Calculated properties

bcc potassium (111), 21.4 Å thin film by PBE => E_surf 0.1 J/m2 [expt.: K (Im-3m): mean surface energy 0.12 J/m²]
TaVO4 (Cmmm), (010) surface, 10.1 Å film by PET-OMat-S (machine-learned potential) => E_surf 0.6 J/m2
tetragonal CsRbFCl (110) (P4mm, #99), 9.5 Å thin film by r2SCAN (remark: doubtful: it includes the strain energy of another functional's geometry) => E_surf 0.1 J/m2
half-Heusler MnNiAs (110), 8.0 Å thin film by LDA (remark: doubtful: it includes the strain energy of another functional's geometry) => E_surf 1.8 J/m2
hexagonal AlVC2 (10-10) (P63mc, #186), 14.3 Å thin film by PBEsol => E_surf 1.9 J/m2
W4Mo (Fmmm), (010) surface, 6.7 Å film by revPBE (remark: doubtful: it includes the strain energy of another functional's geometry) => E_surf 3.3 J/m2
gamma-triphosphorus pentanitride (100), 5.2 Å thin film by PBEsol => E_surf 2.8 J/m2
tetragonal ordered Cd0.2Zn0.8Se (100) (I-4m2, #119), 4.0 Å thin film by PET-OMat-S (machine-learned potential) => E_surf 0.2 J/m2
trigonal ordered Ga0.5Al0.5P (11-20) (P3m1, #156), 7.8 Å thin film by PBE => E_surf 0.7 J/m2
monoclinic Nb3Mo4 (001) (C2/m, #12), 7.1 Å thin film by PBE => E_surf 2.9 J/m2
monoclinic ordered AlAs0.25Sb0.75 (010) (Cm, #8), 10.7 Å thin film by SevenNet-0 (machine-learned potential) => E_surf 0.5 J/m2
orthorhombic ordered Sn0.5Ge0.5O2 (010) (Cmmm, #65), 6.6 Å thin film by LAK (remark: doubtful: it includes the strain energy of another functional's geometry) => E_surf 1.2 J/m2
Ga3P2As (I-4m2), (100) surface, 7.7 Å film by PBE (remark: doubtful: it includes the strain energy of another functional's geometry) => E_surf 0.7 J/m2
cubic LaCu2In (110) (Fm-3m, #225), 4.8 Å thin film by r2SCAN => E_surf 1.0 J/m2
CuPt-ordered In2PAs (R3m), (11-20) surface, 4.2 Å film by r2SCAN => E_surf 0.5 J/m2
monoclinic ordered RuGe0.5Si0.5 (100) (P21, #4), 9.6 Å thin film by PET-OMat-S (machine-learned potential) => E_surf 1.8 J/m2
tetragonal zirconium silicate (ZrSiO4) (I41/amd, #141), (110) surface plane, 7.1 Å thin film by PBE => E_surf 1.1 J/m2
rock salt indium nitride (110), 11.5 Å thin film by PBEsol => E_surf 1.7 J/m2
fluorite-type cobalt disilicide (111), 18.4 Å thin film by revPBE (remark: doubtful: it includes the strain energy of another functional's geometry) => E_surf 1.4 J/m2
monoclinic ordered In0.75Ga0.25N (010) (Cm, #8), 7.0 Å thin film by PBEsol+D3(BJ) (remark: doubtful: it includes the strain energy of another functional's geometry) => E_surf 1.7 J/m2
tetragonal ordered Mg0.5Zn0.5O (001) (I41/amd, #141), 10.6 Å thin film by LDA (remark: doubtful: it includes the strain energy of another functional's geometry) => E_surf 1.2 J/m2
orthorhombic ordered Ge0.5Si0.5O2 (010) (Cmmm, #65), 12.3 Å thin film by PBEsol => E_surf 1.1 J/m2
monoclinic FeTi2S2Se2 (110) (C2/m, #12), 9.7 Å thin film by PBEsol (remark: doubtful) => E_surf 1.0 J/m2
rhombohedral dibarium nitride (Ba2N) (R-3m, #166), (10-11) surface plane, 13.4 Å thin film by AM05 => E_surf 0.5 J/m2